Simulation summary

[RPBE-D3(0) on r2SCAN+rVV10 geometries] atomic selenium (one atom) on free-standing pristine ML 1H-MoS2 (remark: r2SCAN+rVV10 missed the one such barrier measured; bonds of the sheet break open; the guest pulls one of the sheet's atoms from its place; partly strain, at r2SCAN+rVV10's lattice constant): transition-state energy for permeation relative to the free atom = 5.16 eV
[RPBE-D3(0) on r2SCAN+rVV10 geometries] one O atom on free-standing graphene with a divacancy whose 4 rim atoms each carry one H (remark: r2SCAN+rVV10 missed the one such barrier measured; partly strain, at r2SCAN+rVV10's lattice constant): transition-state energy for permeation relative to the free atom = -1.66 eV, energy relative to ½ O2 at the transition state for passing through = 1.22 eV, energy relative to an adatom on the pristine sheet, at the transition state for passing through = 0.16 eV
[r2SCAN+rVV10 on rev-vdW-DF2 geometries] one Sr atom on a free-standing trigonal-prismatic (1H) NbS2 monolayer missing one S atom from its upper face (remark: this method missed its lab check; noisy, as this method makes the sheet falsely magnetic): transition-state energy for penetration relative to the free atom = 0.29 eV, transition-state energy for passing through the sheet, relative to an adatom on the pristine sheet = 5.61 eV
[HSE06+rVV10 on r2SCAN+rVV10 geometries] one Sc atom on free-standing monolayer 1T-HfS2 with two S vacancies, one in each face and as close as they can be (remark: the same calculation in r2SCAN+rVV10 missed its lab check): transition-state energy for penetration relative to the free atom = -2.62 eV, transition-state energy for passing through the sheet, relative to an adatom on the pristine sheet = 1.22 eV